crystal  symmetry  case  functional  remark  surface energy [J/m2]
(11-20) α-NaFeO2-type SrHfN2 surface  -  6.6 Å film  DFT (LDA)  -  1.70
(110) SnPbS2 surface  P4/mmm  5.8 Å film  PET-OMat-S (machine-learned potential)  -  0.04
(001) MnP-type chromium(III) phosphide surface  -  5.9 Å film  PET-OMAD-S (machine-learned potential)  -  2.50
(010) Fe3Ni surface  Cmmm  7.8 Å film  EAM (force field)  -  1.61
HfZr2N3  C2/m  (010) surface, 9.6 Å film  DFT-PBEsol  -  2.93
In3Ga2P4As  Imm2  (010) surface, 8.1 Å film  DFT (LDA)  doubtful: it includes the strain energy of another functional's geometry  0.83
(110) CsCl-type nickel monoaluminide surface  -  12.1 Å film  EAM (force field)  doubtful: this method may have relaxed the cell to another structure than the given one  1.07
(111) Au3Li surface  Pm-3m  9.2 Å film  PET-OMAD-S (machine-learned potential)  -  0.92
(110) TiVMnCo surface  P4mm  6.2 Å film  PET-OMat-S (machine-learned potential)  -  2.35
(100) rutile vanadium(IV) oxide surface  -  11.3 Å film  DFT-PBEsol  -  0.69
(11-20) WSiC2 surface  P3m1  9.3 Å film  DFT (r2SCAN)  doubtful: it includes the strain energy of another functional's geometry  2.15
IrPdSi2  Pmn21  (010) surface, 10.8 Å film  DFT-PBE  doubtful: it includes the strain energy of another functional's geometry  2.15
(100) ordered PtGe0.5Si0.5 surface  Pmn21  7.3 Å film  DFT (LDA)  doubtful: it includes the strain energy of another functional's geometry  1.61
(100) mercury(II) telluride surface  I-4m2  5.9 Å film  DFT-PBEsol  -  0.17
(11-20) ordered Ge0.5Sn0.5C surface  R3m  3.4 Å film  DFT-PBE  -  0.68
(11-20) NiPt surface  R-3m  9.4 Å film  CHGNet 0.3.0 (machine-learned potential)  -  1.46